gas-phase reaction Ti(iBu)(OMe)3 → Ti(OMe)3 + iBu by PBE0-D3(BJ) => reactant Ti-C distance to the leaving group 2.091 Å, overall Wiberg-Mayer bond order between the leaving ligand and the rest of the complex 0.84, relaxed force constant of the bond that breaks 181 N/m, q_Bader(leaving ligand) in the reactant -0.45 e, electronic dissociation energy to unrelaxed fragments 287 kJ mol⁻¹
gas-phase dissociative electron attachment e⁻ + Si(NMe2)(OMe) → Si(NMe2) + OCH3⁻ by PBE0-D3(BJ)//ωB97X-D3(BJ) (remark: not checked against measurements) => reaction threshold energy from thermochemistry at 0 K 2.95 eV
single Rh atom on freestanding monolayer 1H-WS₂ with one W and three adjacent S atoms removed from the upper face, at the site where it settles coming from above, 77 atoms per repeat unit of the sheet by r2SCAN+rVV10 => E_HOMO − E_vac (atom side) -5.55 eV, ε_LUMO relative to E_vac on the atom's side -5.26 eV
InGaZnO₄ (P2/m), (Vac(Zn) + Al(Ga)) complex, Ga and Zn ordered in rows, charge -1, spin 1/2, about C1 symmetry, nucleus: Ga with 4 O at 1.83 to 1.89 Å, 2.39 Å from the atom with the most spin by hybrid DFT (HSE06) (remark: this charge is never the stable one; the isotropic part lacks core polarization) => ⁶⁹Ga isotropic hyperfine coupling -55.4 MHz, anisotropic part (A∥ − a_iso)/2 of the ⁶⁹Ga hyperfine interaction 1.07 MHz
shorted MIM capacitor with a wurtzite Al₀.₇₅Sc₀.₂₅N(0001) dielectric and Cu(111) electrodes, film: 8 cation layers, single domain, alloy ordering: zigzag minority-cation chains, electrodes: FCC Cu strained to film, interfaces: abrupt by r2SCAN+rVV10 (remark: not checked against measurements) => out-of-plane electric field in the film (negative when opposite to the polarization) 0.4 MV/cm
In-Ga-Zn oxide (amorphous, 1:1:2 metal atomic ratio), O atom (bonded to 1 Ga and 2 Zn; 2.64 Å from the defect) at an O vacancy holding two H (charge 0; as two H on metals; the missing O was bonded to 3 In and 1 Zn; nearest metals In at 2.1 Å, Zn at 2.3 Å, In at 2.5 Å, In at 2.6 Å and Zn at 3.4 Å) by DFT (r2SCAN) (remark: such values missed their lab check; a learned potential made the glass; includes a lasting rearrangement of the glass; the sign means little, as η is near 1) => ¹⁷O C_Q -3.08 MHz, electric field gradient asymmetry parameter 0.99
WH₂ adsorbate on W(110) by optB88-vdW//rev-vdW-DF2 (remark: the same calculation in rev-vdW-DF2 missed its lab check) => formation energy using bulk tungsten and the gas-phase H₂ molecule as references -0.19 eV
diamond-cubic Ge (Fd3̄m), Li(Ge) defect, net charge -3, off-centre Li in the optimised geometry, akin to an interstitial with an adjacent vacancy by DFT (r2SCAN) (remark: rough, as its electronic state depends on the k-points; rough, as an atom is too loosely held to be harmonic; sensitive to a small gap between the defect's levels) => Li self-force constant along the softest principal axis 2.3 eV/Å², on-site force constant of Li along the intermediate principal axis 3.7 eV/Å², Li self-force constant along the stiffest principal axis 3.8 eV/Å²
gas-phase negative ion formation via e⁻ + AsFCl₂ → AsFCl + Cl⁻ by PBE0-D3(BJ)//ωB97X-D3(BJ) (remark: not checked against measurements) => reaction threshold energy from thermochemistry at 0 K -0.21 eV
first intermediate in the aqueous cleavage of the Ge-N bond of Ge(OH)3-NHGe(OH)3 (a cluster model of the oxidised surface of a nitride of Ge) by water, 3 further explicit waters, in pure water, associative path; at this point: adduct by ωB97M-V/SMD//B3LYP-D4 => Ge-N Wiberg bond order (bond to the leaving group) 0.53, charge of the central Ge in Knizia's intrinsic atomic orbital scheme 1.71 e, q_IAO(leaving N) -0.89 e
wurtzite GaN doped with 50% Sc on the cation sites, (0001) film, -3% epitaxial strain, one Ga₂₄Sc₂₄N₄₈ SQS supercell by DFT (r2SCAN) (remark: not checked against measurements) => longitudinal sound velocity v_33^D 7.29 km/s
the aqueous cleavage of the Si-O bond of SiF2-O in the ring SiF2O(SiH2O)2 (a cluster model of strained SiO2) by acid hydrolysis with H3O⁺, 3 further explicit waters, etchant at 1 mol/L, associative path by ωB97M-V/C-PCM//B3LYP-D4 (remark: this method missed its lab check; probably too high, as the hydronium must stay beside the bond) => G(reactant complex) − G(separated reactants) at 25 °C 38.1 kJ mol⁻¹, G_rel of the 1st intermediate (adduct, T = 25 °C, referenced to separated reactants) 80.2 kJ mol⁻¹, ΔG(TS2, 2 H transfers) vs. separated reactants at 25 °C 81.3 kJ mol⁻¹, ΔG of the second intermediate vs. separated reactants (adduct, 25 °C) 76.9 kJ mol⁻¹, ΔG(separated reactants → product complex) at 25 °C 39.9 kJ mol⁻¹
polar orthorhombic (Pca2_1) ZrO₂, Y on 6.25% of cation sites, Ce on 3.12% of cation sites, compensating O vacancies on 1.56% of O sites, no applied stress, random alloy modelled by one Zr₂₉Y₂CeO₆₃ SQS, single-domain, axis convention: 1 the longest axis, 3 parallel to P on the fluorite-referenced branch by r2SCAN+rVV10 (remark: not checked against measurements) => elastic stiffness constant C44 79 GPa, elastic stiffness constant C55 76 GPa, elastic stiffness constant C66 106 GPa
HfSiO4 (I41/amd), interstitial Al by DFT (r2SCAN) (remark: the guest may have taken a host atom's site) => shortest Al–O bond length, q = -1 1.67 Å, shortest Al–O bond length, q = -3 1.71 Å
otherwise clean Si (001)-2×1 surface with +3.0% in-plane lattice strain, reaction SiH2Cl* → SiH2* + Cl* (decomposition of an adsorbed fragment; the group's Cl moves to a surface Si atom that is three or more bonds from its site, and its Si atom bonds to a surface Si atom that is two bonds from its site) at the two atoms of one dimer (Si-SiH2Cl and Si-Cl), surface cell area 2.51 nm² by r2SCAN+rVV10 (remark: a bare dimer is flat rather than buckled in some state; on this stretched face a flat dimer may be lower; the path was followed in a higher electronic state) => d_Cl-Si (new bond, final state) 2.08 Å, r(Si-Si), bond formed, in the product geometry 2.42 Å
Si-O cleavage by aqueous HF/CH3COOH in a Si(OH)₂F-OSiH₃ cluster representing SiO₂, microsolvated by 3 additional H2O, c(preassociated etchant) = 1 mol/L, associative path by ωB97M-V/SMD//B3LYP-D4 (remark: this method missed its lab check) => electronic energy of the entrance-channel complex relative to the separated-reactant asymptote -45.7 kJ mol⁻¹, E_el(TS1, Si-F formation) − E_el(separated reactants) -29.5 kJ mol⁻¹, relative electronic energy of the first intermediate (adduct, separated reactants = 0) -59.5 kJ mol⁻¹, ΔE_elec of the H-transfer transition state TS2 vs. separated reactants -38.1 kJ mol⁻¹, electronic energy of the second intermediate (adduct) relative to the isolated reactants -43.9 kJ mol⁻¹, electronic energy of TS3 (Si-O bond cleavage) relative to the separated reactants -32.8 kJ mol⁻¹
the gas-phase dissociation GeMe3(OCH2CF3) → GeMe3 + OCH2CF3 by B2GP-PLYP-D3(BJ)//ωB97X-D3(BJ) (remark: not checked against measurements) => bond cleavage energy at 0 K 4.25 eV
SiF₂ adsorbate on Ir(211) by rev-vdW-DF2 => minimum bond length from adsorbed-species silicon to surface iridium 2.37 Å, intra-adsorbate F–Si bond length 1.60 Å
InGaZnO4 (R3m) with Ti on 11.1% of the Ga sites (1.4×10²¹ cm⁻³), crystal with Ga and Zn in separate layers, periodic array of neutral dopants, at the undoped r2SCAN lattice, no spin-orbit coupling by DFT (r2SCAN) (remark: not checked against measurements) => E_F − E_CBM of the pure host at equal electron concentration with a homogeneous compensating background charge 1.344 eV
model 2 of the a-SiO₂/a-InGaZnO₄ interface with a nearby oxygen vacancy, 5.4 Å into the amorphous SiO2 from interface 1, total charge 0, reaction: Si-Si + H2O → Si-OH + H-Si by DFT (r2SCAN) (remark: one path at one site in one model; may include a change elsewhere in the stack; only H's modes are counted; not checked against measurements) => ΔE_ZPE‡ (forward, H) -0.158 eV, ΔE_ZPE‡ (forward, D) -0.112 eV, zero-point energy correction to the reverse barrier for hydrogen -0.102 eV, zero-point energy correction to the reverse barrier for deuterium -0.072 eV, ΔE_ZPE (reaction, H) -0.056 eV, ZPE correction to the reaction energy (D) -0.040 eV
In-Ga-O in the amorphous phase (In:Ga at. ratio 3:1), O atom (bonded to 4 In; 3.97 Å from the defect) at interstitial H (charge -1; as a hydroxyl; nearest metals In at 2.6 Å, In at 2.7 Å, In at 2.8 Å, In at 2.9 Å and In at 3.1 Å) by LAK on r2SCAN geometries (remark: such values missed their lab check; a learned potential made the glass; it may ionize in a larger cell; metals trap two of the electrons, and in HSE06 such forms are almost never as stable as charge +1) => ¹⁷O C_Q -1.77 MHz
gas-phase bond fission of CH₂FCF₂ yielding C₂HF₃ + H, parent molecule: 1,1,2-trifluoroethyl radical by CCSD(T)//ωB97X-D3(BJ) (remark: not checked against measurements) => bond cleavage energy at 0 K 1.81 eV
free-standing (111) slab of polar orthorhombic (Pca21) HfO₂ with 5 cation layers, [001] polar axis, 1 N per 45 Å² cell replacing O on the positive side, each paired with one H⁺ added to the negative side by r2SCAN+rVV10 (remark: not checked against measurements) => ⟨d_M–O⟩ for μ_2-O at the positive polar surface 2.01 Å, average q_Bader of O bound to 2 cations (P+ face) -1.29 e, ⟨d_M–O⟩ for μ_3-O at the positive polar surface 2.16 Å, average q_Bader of O bound to 3 cations (P+ face) -1.34 e, ⟨d_M–O⟩ for μ_4-O at the positive polar surface 2.15 Å, average q_Bader of O bound to 4 cations (P+ face) -1.34 e
oxygen vacancy near the a-HfO₂/a-InGaZn₄O₇ interface, at a depth of 1.0 Å in amorphous HfO₂ from interface 1, with 2 Hf and 1 Zn nearest neighbors, E_F = E_VBM of a-InGaZn₄O₇, relative to molecular O₂ by HISS (remark: one site in one model; not checked against measurements) => E_form(q = 0) 5.76 eV
the gas-phase dissociation WH2F4 → WHF4 + H by ωB97M-V//ωB97X-D3(BJ) (remark: not checked against measurements) => bond cleavage energy at 0 K 2.01 eV
gas-phase dissociative ionization e⁻ + BMe(NMe3) → BMe + NMe3⁺ + 2 e⁻ by CCSD(T)//ωB97X-D3(BJ) (remark: not checked against measurements) => reaction threshold energy from thermochemistry at 0 K 8.38 eV
W native oxide, modeled as a-WO₃ with 4.1 OH/nm², reaction [C2H3O2]* + HfCl4 → Cl* + [C2H3O2]HfCl3 at a full inhibitor layer of acetic acid (bound by AcOH + OH* → C2H3O2* + H2O; 3.4 per nm²), less one molecule per cell,, 1.46 nm² surface unit cell by r2SCAN+rVV10 (remark: not checked against measurements; a structure isn't fully relaxed; from a constrained structure, not a true saddle; one patch of a glass that a learned potential made) => reaction barrier from the adsorbed state 1.23 eV
Si-substituted Pca2₁ ZrO₂, 3.12% of cation sites, stress-free cell, one SQS of composition Zr₃₁SiO₆₄, uniform +P to -P reversal, polar ↔ spacer layers by DFT (r2SCAN) (remark: the same calculation in r2SCAN+rVV10 missed its lab check; real films switch at far lower fields) => intrinsic E_c from the steepest slope of the path (forward) 5.9 MV/cm, intrinsic coercive field from max. dE/dP along the path, backward switching 5.8 MV/cm
net deposition reaction WCl₆ (g) + 7 SiHCl₃ (g) -> WSi₂ (s) + 5 SiCl₄ (g) + 7 HCl (g) by rev-vdW-DF2 (remark: this method missed its lab check, putting depositions too far uphill) => ΔE_el for the reaction 1.07 eV, Gibbs reaction energy at 200 °C, all gases at 1 bar each -1.16 eV, Gibbs reaction energy at 300 °C, all gases at 1 bar each -1.59 eV, Gibbs reaction energy at 400 °C, all gases at 1 bar each -2.03 eV
the gas-phase dissociative ionization e⁻ + Mo(CO)3(PMe3) → Mo(CO)2(PMe3)⁺ + CO + 2 e⁻ by ωB97M-V//ωB97X-D3(BJ) (remark: not checked against measurements; far from the other functionals) => reaction threshold energy from thermochemistry at 0 K 8.13 eV
gaseous ZnMeBr, name: bromo(methyl)zinc by binary-encounter-Bethe (BEB) theory on Hartree-Fock orbitals with an ωB97M-V threshold (remark: not checked against measurements) => total electron impact ionisation cross-section at 12 eV 0.713 Å², total electron impact ionisation cross-section at 15 eV 2.17 Å², total electron impact ionisation cross-section at 20 eV 4.61 Å², total electron impact ionisation cross-section at 30 eV 7.57 Å², total electron impact ionisation cross-section at 50 eV 9.80 Å², total electron impact ionisation cross-section at 70 eV 10.1 Å²
amorphous In-Ga-Zn oxide (In:Ga:Zn = 4:2:3), In atom (neighbours O at 2.05, 2.10, 2.14, 2.14 and 2.29 Å; nearest metal Ga at 2.95 Å; 4.74 Å from the defect) at an O vacancy (charge +1; the missing O was bonded to 1 In, 1 Ga and 2 Zn; nearest metals Ga at 1.7 Å, Zn at 2.1 Å, Zn at 2.2 Å, In at 2.4 Å and Zn at 3.5 Å) by DFT (r2SCAN) (remark: not checked against measurements; a learned potential made the glass; this method's Ga and In couplings were 30 to 70% too small in two measured radicals; the isotropic part lacks core polarization; this form is never the stable one in HSE06) => isotropic part of the ¹¹⁵In hyperfine tensor 117 MHz, principal value of A(¹¹⁵In) with the smallest magnitude 114 MHz, middle eigenvalue of the In-115 hyperfine matrix (ordered by magnitude) 114 MHz, principal value of A(¹¹⁵In) with the largest magnitude 123 MHz